Calculated properties

An O atom (bonded to 1 In, 1 Ga and 2 Zn; 2.73 Å from the defect) at interstitial H (charge -1; as H on metal; nearest metals Zn at 1.6 Å, Zn at 1.8 Å, In at 2.7 Å, In at 2.7 Å and Zn at 3.2 Å) in amorphous InGaZnO4 was studied in r²SCAN (remark: such values missed their lab check; a learned potential made the glass; usually not the lowest form at this charge; includes a lasting rearrangement of the glass), where its ¹⁷O quadrupolar coupling constant C_Q equals 3.70 MHz and its electric field gradient asymmetry parameter equals 0.80.